{"compound": "Al2BAs3", "space_group": "P3m1", "system": "on the lattice of Ga2BAs3", "method": "SCAN", "calculated E_gap [eV]": 0.56}